A loss peak (mostly the Si-H stretch of SiH bonded to three Si) in the infrared difference spectrum (after less before, reacting groups only, field normal to the surface, 20 cm-1 line width) of the step N-H* + SiMe3(NMe2) → N-SiMe3* + HNMe2 on NH2/H-terminated Si(100)-(2×1) (one of each per dimer, all NH2 on the same side of the dimer row) (1.2 nm² per periodic cell) was studied in r2SCAN+rVV10 (remark: the product may have lower forms), where its harmonic wavenumber equals 2123 cm-1.
The band of the skeletal bend at Hf bonded to three N and O (mixed with the skeletal bend at N bonded to two C and Hf; torsion of CH3 bonded to N; one mode per cell) at the reacting site after the step O-H* + Hf(NEtMe)4 → O-Hf(NEtMe)3* + HNEtMe on amorphous SiO2 slab bearing 4.1 OH per square nanometer of surface (1.5 nm² per periodic cell) was studied in rev-vdW-DF2 (remark: such values missed their lab check in r2SCAN+rVV10; one small patch, and a learned potential made the glass; the product may have lower forms; less sure, as it couples to atoms that were held), where its harmonic wavenumber equals 298 cm-1.
The (Ti(Si) + Si(N)) complex in beta-silicon nitride (P63/m, hexagonal) (charge +3, Cs symmetry, local vibrational mode: the 2nd highest of 4, mostly of atoms other than the defect's Si, in a phonon gap) was studied in RPBE at r2SCAN's lattice (remark: its lab check passed, but had no case like this), where its harmonic wavenumber equals 823 cm-1.